Calculated properties

Calculations on Fe5Al3 in Im-3m (+1% biaxial strain in the (001) plane) with DFT-PBEsol yield a total energy per atom referenced to zero strain of 2.101 meV atom⁻¹ and a mean in-plane stress σ_∥ (positive = tensile) of 3.035 GPa.
Calculations on S4Te4V3W in #187 with PBEsol+SOC yield a near-Fermi-level density of states (DOS, window half-width ≈ 0.4 eV) of 0.585 states/eV per atom, a max. atomic spin moment m_s of 0.747 μ_B and a maximum absolute m_orb over all atomic sites of 0.018 μ_B.
With DFT-PBEsol, we obtain for PbTe2 in #140 a compression modulus of 45 GPa.
Calculations on B2O6PtSr in #148 (biaxially strained by -2.4% in the (0001) plane) with DFT (LDA) yield a directional harmonic mean hole mass ⟨1/m_h*⟩⁻¹ of 2.010 m_0, a total energy per atom referenced to zero strain of 8.733 meV atom⁻¹ and a mean in-plane stress σ_∥ (positive = tensile) of -5.258 GPa.
With AM05+U, we obtain for BCdLiN2 in #119 a mean atomic volume of 14.8 Å^3/atom.
Calculations on C13H12Cl2N2OZn in #2 (at a pressure of 2 GPa) with HSE06+D3 (remark: doubtful) yield a directional harmonic mean hole mass ⟨1/m_h*⟩⁻¹ of 4.549 m_0.
With DFT-HSE06, we obtain for V2WO8 in P1 an energy at which optical absorption first reaches 10 per micrometre of 4.269 eV, a 589 nm reflectivity of 17.82 %, a n at 589 nm of 2.461, an optical extinction coefficient at a wavelength of 589 nm of 0.000, a n at 193 nm of 2.051 and an optical extinction coefficient at a wavelength of 193 nm of 1.721.
Calculations on Al5MoTi6 in #65 with r2SCAN+rVV10+SOC yield a formation energy of -0.37 eV atom⁻¹.
With r2SCAN+rVV10, we obtain for Cu7Rh in #225 (biaxially strained by +2% in the (001) plane) a mean atomic volume of 11.8 Å^3/atom.
With DFT (LDA), we obtain for LiNaO6Ta2 in #146 (R3 configuration, 23% heteroatomic pairs) (remark: doubtful: it includes the strain energy of another functional's geometry) a formation energy of -2.78 eV atom⁻¹.
Calculations on Fe4W in #87 with DFT-PBEsol (remark: doubtful; without LO-TO splitting) yield a highest optical phonon frequency at Γ of 306 cm-1.
Calculations on AuHf2Pt3Zr2 in #42 with HSE03 yield a computed E_gap of 0.00 eV.